Computed values

compound; system; theory; remark; C 1s XPS binding energy referred to the vacuum level of the surface before adsorption and calibrated to a single measured peak [eV]
amorphous SiO2 with 4.1 OH per nm²; "C atom (in C4H10Al; bonded to 2 H, C and Al; one of 2 alike) of reacted AlEt3 (split into C4H10Al (on O) and C2H5 (on Si)), coverage 0.69 per nm²"; r2SCAN ΔSCF on r2SCAN+rVV10 geometries; "its lab check passed, but had no case like this; one small patch, and a learned potential made the glass; the surface is metastable, as it has a lower form; other products may be lower"; 289.26